| compound | case | functional | remark | ΔEf (vs. H₂(g)) [eV] |
|---|---|---|---|---|
| atomic H adsorbed on Ru(0001) precovered with 1.3 PhEt per nm² | 1.59 nm² cell, PhEt: ethylbenzene | optB88-vdW//rev-vdW-DF2 | the same calculation in rev-vdW-DF2 missed its lab check on clean surfaces | -0.53 |